Simulation summary

When a Cr-for-Ir substitution in tetragonal iridium(IV) oxide (IrO2) [P4_2/mnm, No. 136] is calculated with DFT-r2SCAN (remark: not checked against measurements), the Cr impurity formation energy, referenced to bulk Cr and bulk Ir is -3.84 eV.

We ran RPBE on rescaled r2SCAN geometries on P bound to a monovacancy in cubic elemental tantalum (Ta) [Im-3m, No. 229] (vacancy creation plus P insertion from a P2 gas reservoir, P–Ta coordination number 14) (remark: not checked against measurements) and found that its solution energy without ZPE correction is -1.00 eV and its ZPE-corrected solution energy (ZPE from r2SCAN) is -1.00 eV.